Simulation summary

crystal; case; method; remark; result
dissociation of adsorbed cyclo[CCCH₂CHCHCHCH₂CH] into cyclo[CCCH₂CHCHCCH₂CH]* and H* on Rh(211); -; RPBE//rev-vdW-DF2; -; reaction barrier measured from the adsorbed reactant 1.37 eV
the reaction cyclo[CCCH(O)CHCH]* → cyclo[CCCCH(O)CH]* + H* on Ru(10-15); -; optB88-vdW//rev-vdW-DF2; the same calculation in rev-vdW-DF2 missed its lab check; reaction barrier measured from the adsorbed reactant 0.85 eV
CH₃ loss from Si(CH₃)₂(OC(CF₃)(CHC(CF₃)(O)))* to give Si(CH₃)(OC(CF₃)(CHC(CF₃)(O)))* and CH₃* on Ir(111); -; optB88-vdW//rev-vdW-DF2; the same calculation in rev-vdW-DF2 missed its lab check; reaction barrier measured from the adsorbed reactant 0.49 eV
elementary step CH₃CCH* + * → CH₃CC* + H* on Mo(110); -; RPBE//rev-vdW-DF2; -; "reaction barrier measured from the adsorbed reactant 1.09 eV; apparent activation energy relative to the gas-phase reactant -2.01 eV"
Mo(NH₃)Br₂(ad) → Mo(HBr)(NH₂)Br(ad) step on the Mo/N termination of β-Mo₂N(001); -; rev-vdW-DF2; this method missed its lab check; reaction barrier measured from the adsorbed reactant 1.77 eV
the reaction CH3N(CH2)CH2* → CH3NCH2* + CH2* on Al/Sc-terminated Al3Sc(111); -; RPBE//rev-vdW-DF2; -; reaction barrier measured from the adsorbed reactant 1.35 eV
CH₂NH₂* → CHNH₂* + H* on Co/Si-terminated CoSi(100); -; optB88-vdW//rev-vdW-DF2; "the same calculation in rev-vdW-DF2 missed its lab check; the barrier may be too low, as DFT didn't follow the whole path"; reaction barrier measured from the adsorbed reactant 1.07 eV
reaction Ni(EtCp)2* → Ni(EtCp)* + (EtCp)* on Al/Ni-terminated NiAl(110); -; RPBE//rev-vdW-DF2; "the saddle is mainly another motion than the bond's breaking; the reactant is unbound in this method, so this means little"; reaction barrier measured from the adsorbed reactant 1.16 eV
SiH₂Cl₂* → SiH₂Cl* + Cl* on the Si-terminated C54-TiSi₂(111) surface; -; rev-vdW-DF2; "this method missed its lab check; only an estimate, as no saddle converged"; "reaction barrier measured from the adsorbed reactant 0.13 eV; apparent activation energy relative to the gas-phase reactant -0.33 eV"
bond scission in adsorbed SiIOC(CH₃)(CHC(CH₃)(O)) yielding the adsorbates SiOC(CH₃)(CHC(CH₃)(O)) and I on the Si-terminated (011) facet of IrSi (cell edges b < a < c); -; r²SCAN+rVV10//rev-vdW-DF2; the same calculation in rev-vdW-DF2 missed its lab check; reaction barrier measured from the adsorbed reactant 0.93 eV
the reaction Al(N(CH3)2)2(iPr-amd)* → Al(N(CH3)2)(iPr-amd)* + N(CH3)2* on Al-terminated θ-CuAl2(001); iPr-amd: N,N'-diisopropylacetamidinate; r²SCAN+rVV10//rev-vdW-DF2; the same calculation in rev-vdW-DF2 missed its lab check; "reaction barrier measured from the adsorbed reactant 0.92 eV; apparent activation energy relative to the gas-phase reactant -1.51 eV"
the reaction CH3NH* → CH3* + NH* on Si-terminated tetragonal WSi2(112); -; r²SCAN+rVV10//rev-vdW-DF2; "the same calculation in rev-vdW-DF2 missed its lab check; the surface itself rearranges"; reaction barrier measured from the adsorbed reactant 2.49 eV